With ωB97M-V/SMD//B3LYP-D4, we obtain for the transition state in the aqueous oxidation of the Ge-Ge bond of GeH3-GeH3 (a cluster model of germanium) by H2O2 (3 further explicit waters, etchant at 1 mol/L, one-step oxidation; at this point: 2 Ge-O bonds form, Ge-Ge breaks and O-O breaks) a Wiberg index of the scissile Ge–Ge bond to the leaving group of 0.79, an IAO charge on the central Ge atom of 0.32 e, a leaving Ge atom charge (IAO) of 0.36 e and a bond order (Wiberg) of the nascent Ge–O bond of 0.21.